Q: What does r2SCAN meta-GGA give for ordered In2.5Ga0.5S4 in I-4 (pressurized to 8 GPa)?
A: The theoretical band gap is 0.00 eV.

Task: estimate the HSE06 hybrid DFT result for ordered Si0.1Ge0.9 in I-4m2.
Answer: theoretical band gap 0.89 eV

Q: What does HSEsol give for Ni2Sn3 in P63/mmc?
A: The theoretical band gap is 0.00 eV.

Q: What does r2SCAN0 give for KZn2AlS4 in I-42m?
A: The theoretical band gap is 3.86 eV.

Q: What does DFT-LDA give for LaGaSe2 in P21?
A: The theoretical band gap is 0.53 eV.

Q: What does r2SCAN meta-GGA give for TiAuAl in P63/mmc?
A: The theoretical band gap is 0.00 eV.

Q: What does HSE06 hybrid DFT give for Ba3CdO4 in Cmmm (on the lattice of Ba3SrO4)?
A: The theoretical band gap is 2.55 eV.

Q: What does HSE06 hybrid DFT give for MgSe2 in Pnnm (on the lattice of MgTe2)?
A: The theoretical band gap is 1.49 eV.

Q: What does HSE06 hybrid DFT give for MgV3N in Pm-3m?
A: The theoretical band gap is 0.00 eV.

Task: estimate the HSE06 hybrid DFT result for K2ZrH6 in P-62m.
Answer: theoretical band gap 4.66 eV

Task: estimate the HISS+SOC result for LaRhAsO in P4/nmm.
Answer: theoretical band gap 0.00 eV

Q: What does HSE06 hybrid DFT give for CdGa4Bi4O in R3m?
A: The theoretical band gap is 0.00 eV.

Task: estimate the HSE06+D3(BJ) result for Sb4O2S2TeSe in Cm.
Answer: theoretical band gap 1.25 eV

Q: What does HSE06 hybrid DFT give for HgZn2In2O6 in R3m?
A: The theoretical band gap is 1.29 eV.

Q: What does HSE06 hybrid DFT give for PbB2O3F2 in P31m?
A: The theoretical band gap is 6.83 eV.

Q: What does HSE06 hybrid DFT give for Rb2LiAlF6 in P-3m1?
A: The theoretical band gap is 9.13 eV.

Q: What does r2SCAN0 give for SrZnP in C2/m (on the lattice of CaZnP)?
A: The theoretical band gap is 1.90 eV.

Task: estimate the DD-RSH-CAM result for boron monoselenide in R-3m (pressurized to 1.5 GPa).
Answer: theoretical band gap 2.62 eV

Task: estimate the SCAN result for dihafnium silicide in I4/mcm ((001) plane strained biaxially by +2.4%, remaining dimensions unchanged).
Answer: theoretical band gap 0.00 eV

Task: estimate the HSE06 hybrid DFT result for CoCuNi2 in P2/m (remark: doubtful: the cell isn't fully relaxed).
Answer: theoretical band gap 0.00 eV

Task: estimate the HSE06 hybrid DFT result for CdAg in P4/nmm.
Answer: theoretical band gap 0.00 eV
When CdAg (Pm-3m) is measured, the band gap is 0 eV (metallic, no gap).

Q: What does optB86b-vdW+SOC give for Ag2CdVTe4 in I-42m?
A: The theoretical band gap is 0.00 eV.

Task: estimate the DFT (PBEsol) result for NaLiS in F-43m.
Answer: theoretical band gap 3.05 eV

Q: What does HISS give for Ta3Mn3Ir3Al2Tl in Imm2 ((001) plane strained biaxially by -2.25%, remaining dimensions unchanged)?
A: The theoretical band gap is 1.29 eV.